DFT results

CoIr$_{14}$Ga$_{16}$ (#225) was studied in r2SCAN, where its mass per unit volume equals 14.83 g/cm^3, its decomposition energy (negative if stable) equals 24 meV atom⁻¹, its crystal binding energy relative to isolated atoms equals 5.26 eV atom⁻¹ and its density of states at the Fermi level equals 0.22 per eV per atom.
ZrIrP (#62) was studied in r2SCAN, where its mass per unit volume equals 11.32 g/cm^3, its crystal binding energy relative to isolated atoms equals 6.66 eV atom⁻¹ and its density of states at the Fermi level equals 0.133 per eV per atom.
Within r2SCAN, stillwellite-type BaBAsO$_{5}$ is found to have a mass per unit volume of 4.57 g/cm^3, a decomposition energy (negative if stable) of -17 meV atom⁻¹ and a crystal binding energy relative to isolated atoms of 5.52 eV atom⁻¹.
NbCoGe (#216) was studied in PBEsol, where its mass per unit volume equals 8.30 g/cm^3 and its decomposition energy (negative if stable) equals -151 meV atom⁻¹.
Within r2SCAN, LiTa3Os4 (I4/mmm) is found to have a mass per unit volume of 17.90 g/cm^3, a crystal binding energy relative to isolated atoms of 7.64 eV atom⁻¹ and a density of states at the Fermi level of 0.126 per eV per atom.
VWO$_{5}$ (#2) was studied in r2SCAN+U, where its mass per unit volume equals 5.80 g/cm^3.
CaSn2O4 (Imma) was studied in r2SCAN, where its mass per unit volume equals 5.27 g/cm^3, its decomposition energy (negative if stable) equals 119 meV atom⁻¹ and its crystal binding energy relative to isolated atoms equals 4.92 eV atom⁻¹.
TaIrSn (#131) was studied in r2SCAN, where its mass per unit volume equals 13.68 g/cm^3 and its crystal binding energy relative to isolated atoms equals 6.65 eV atom⁻¹.
Ho$_{3}$Er$_{3}$Ta$_{4}$B$_{20}$ (#191) was studied in r2SCAN+rVV10, where its mass per unit volume equals 10.30 g/cm^3, its decomposition energy (negative if stable) equals 4 meV atom⁻¹ and its density of states at the Fermi level equals 0.14 per eV per atom.
La3TaN4 (C2/m) was studied in PBEsol, where its mass per unit volume equals 8.92 g/cm^3, its decomposition energy (negative if stable) equals 38 meV atom⁻¹ and its density of states at the Fermi level equals 0.28 per eV per atom.
RbNaNi$_{2}$Rh$_{2}$AlSi$_{3}$ (#99) was studied in r2SCAN+rVV10, where its mass per unit volume equals 4.98 g/cm^3, its crystal binding energy relative to isolated atoms equals 4.61 eV atom⁻¹ and its density of states at the Fermi level equals 0.452 per eV per atom.
K$_{3}$As$_{2}$ (#4) was studied in r2SCAN+rVV10, where its mass per unit volume equals 2.36 g/cm^3, its crystal binding energy relative to isolated atoms equals 2.21 eV atom⁻¹ and its density of states at the Fermi level equals 0.184 per eV per atom.
Lu5GaTe4 (I4/m) was studied in r2SCAN, where its mass per unit volume equals 8.94 g/cm^3, its decomposition energy (negative if stable) equals 10 meV atom⁻¹, its crystal binding energy relative to isolated atoms equals 4.59 eV atom⁻¹ and its density of states at the Fermi level equals 0.33 per eV per atom.
Within r2SCAN, Ti$_{2}$W$_{2}$AlC$_{3}$ (#166) is found to have a mass per unit volume of 9.43 g/cm^3, a decomposition energy (negative if stable) of 17 meV atom⁻¹, a crystal binding energy relative to isolated atoms of 7.04 eV atom⁻¹ and a density of states at the Fermi level of 0.39 per eV per atom.
Within r2SCAN, Zr$_{3}$Ir$_{3}$SiP$_{2}$ (#62) is found to have a mass per unit volume of 11.14 g/cm^3, a decomposition energy (negative if stable) of -10 meV atom⁻¹, a crystal binding energy relative to isolated atoms of 6.79 eV atom⁻¹ and a density of states at the Fermi level of 0.39 per eV per atom.
LuHfN$_{2}$ (#166) was studied in r2SCAN, where its mass per unit volume equals 12.90 g/cm^3, its decomposition energy (negative if stable) equals -9 meV atom⁻¹, its crystal binding energy relative to isolated atoms equals 7.09 eV atom⁻¹ and its density of states at the Fermi level equals 0.21 per eV per atom.
CsZr11Al3Sb2 (P4/mmm) was studied in r2SCAN, where its mass per unit volume equals 5.71 g/cm^3, its decomposition energy (negative if stable) equals 143 meV atom⁻¹, its crystal binding energy relative to isolated atoms equals 5.01 eV atom⁻¹ and its density of states at the Fermi level equals 0.74 per eV per atom.
NaLiZn$_{4}$Ta$_{4}$F$_{30}$ (#13) was studied in r2SCAN, where its mass per unit volume equals 4.70 g/cm^3, its decomposition energy (negative if stable) equals 34 meV atom⁻¹ and its crystal binding energy relative to isolated atoms equals 4.86 eV atom⁻¹.
NiAu$_{31}$Tl$_{15}$PbSb$_{2}$As$_{2}$P$_{28}$ (#6) was studied in LDA, where its mass per unit volume equals 10.79 g/cm^3, its decomposition energy (negative if stable) equals 39 meV atom⁻¹ and its density of states at the Fermi level equals 0.30 per eV per atom.
Within r2SCAN, NaIrO3 (R-3) is found to have a mass per unit volume of 6.99 g/cm^3, a decomposition energy (negative if stable) of 10 meV atom⁻¹ and a crystal binding energy relative to isolated atoms of 4.52 eV atom⁻¹.
Within r2SCAN+rVV10, KHf$_{2}$Se$_{4}$ (#63) is found to have a mass per unit volume of 5.89 g/cm^3, a decomposition energy (negative if stable) of 85 meV atom⁻¹, a crystal binding energy relative to isolated atoms of 5.08 eV atom⁻¹ and a density of states at the Fermi level of 0.19 per eV per atom.
Within r2SCAN, Na$_{5}$Mg$_{4}$Au$_{5}$Sc$_{2}$Sn$_{4}$O$_{20}$ (#2) is found to have a mass per unit volume of 6.96 g/cm^3 and a crystal binding energy relative to isolated atoms of 4.69 eV atom⁻¹.
Within r2SCAN, K$_{2}$Sc$_{12}$Ge$_{3}$PS$_{11}$ (#5) is found to have a mass per unit volume of 3.27 g/cm^3, a decomposition energy (negative if stable) of 10 meV atom⁻¹, a crystal binding energy relative to isolated atoms of 5.22 eV atom⁻¹ and a density of states at the Fermi level of 0.11 per eV per atom.
Ba7Mg2Au10 (Immm) was studied in r2SCAN, where its mass per unit volume equals 8.66 g/cm^3, its decomposition energy (negative if stable) equals 7 meV atom⁻¹, its crystal binding energy relative to isolated atoms equals 3.49 eV atom⁻¹ and its density of states at the Fermi level equals 0.61 per eV per atom.